{"formula": "hydroxylated m-ZrO2(001) [7.5 bridging OH nm⁻², 1.9 OH nm⁻² → F]", "case": "1.07 nm² cell", "xc": "r2SCAN+rVV10", "mean Bader charge (added F bonded to 2 Zr) [e]": -0.77, "mean F-Zr bond length (added F bonded to 2 Zr) [Å]": 2.149}
{"formula": "initially bare Cu2O(111), after adsorbing 9.7 HCl per nm²", "case": "1.24 nm² cell", "xc": "r2SCAN+rVV10", "remark": "a rebuilt layer, which a real surface needn't reach", "mean Bader charge (added H bonded to 1 O) [e]": 0.63, "mean H-O bond length (added H bonded to 1 O) [Å]": 0.986}
{"formula": "HF/α-Al2O3(0001) adsorption system (7.3 molecules nm⁻², initially clean surface)", "case": "1.37 nm² cell", "xc": "r2SCAN+rVV10", "remark": "a rebuilt layer, which a real surface needn't reach", "mean Bader charge (added F bonded to 2 Al) [e]": -0.90, "mean F-Al bond length (added F bonded to 2 Al) [Å]": 1.843}
{"formula": "AlN(10-10), with one NH2 on each top Al and one H on each top N, after replacing 4.3 NH2 per nm² by Br", "case": "0.93 nm² cell", "xc": "r2SCAN+rVV10", "mean Bader charge (added Br bonded to 1 Al) [e]": -0.79, "mean Br-Al bond length (added Br bonded to 1 Al) [Å]": 2.351}